* InY5 (Cm, no. 8): r2SCAN plasma frequency 1.31 eV, rms Fermi velocity 1.99 ×10⁵ m/s, resistivity times mean free path 65.6 ×10⁻¹⁶ Ω m², lowest plasma frequency 0.78 eV, highest plasma frequency 1.85 eV, resistivity times mean free path along best axis 37.5 ×10⁻¹⁶ Ω m²
* BaMgNa2O8P2 (P-3, no. 147): r2SCAN quadrupole coupling size (Ba) 58.7 MHz, highest NQR line (Ba) 29.3 MHz, field gradient Vzz (Mg) 0.072 ×10²¹ V/m², field gradient's asymmetry (Mg) 0.00, quadrupole coupling size (Mg) 0.346 MHz, highest NQR line (Mg) 0.104 MHz
* Ca3GaPd8 (R3m, no. 160): r2SCAN volume 18.4 Å³ per atom
* La6ZnGe2 (Immm): r2SCAN formation energy -0.53 eV per atom
* Ba4ScRu3O12 (R-3m): r2SCAN mean Bader basin volume (Ba) 22.2 Å³, mean Bader basin volume (Sc) 8.2 Å³, mean Bader basin volume (Ru) 10.0 Å³, mean Bader basin volume (O) 12.6 Å³
* CCoHf (P-62m, no. 189): r2SCAN mean Bader charge (Hf) 1.77 e, mean Bader charge (Co) -0.11 e, mean Bader charge (C) -1.67 e
* ordered Cs1.5K0.5AgH3 (P-3m1, no. 164): r2SCAN+rVV10 formation energy -0.18 eV per atom
* C8H7N3O (P21/c): r2SCAN+rVV10 nearest neighbours (H–O) 1.01 Å, nearest neighbours (C–H) 1.08 Å, nearest neighbours (C–N) 1.32 Å, nearest neighbours (C–O) 1.35 Å, nearest neighbours (C–C) 1.38 Å
* Cl6Li2Se (R-3, no. 148): HSE06 calculated band gap 3.85 eV
* GePt6Y2 (C2/m, no. 12): r2SCAN interband ε2 (0.5 eV) 65, interband ε2 (0.75 eV) 39, interband ε2 (1 eV) 30, interband ε2 (1.25 eV) 31, interband ε2 (1.5 eV) 32, interband ε2 (2 eV) 22
* InMg3Sc4 (R-3m, no. 166): r2SCAN reflectance (450 nm) 52 %, reflectance (550 nm) 54 %, reflectance (633 nm) 56 %, reflectance (650 nm) 56 %
* Ru2AuGa3 (P4/mmm): r2SCAN resistivity times mean free path along worst axis 24.4 ×10⁻¹⁶ Ω m²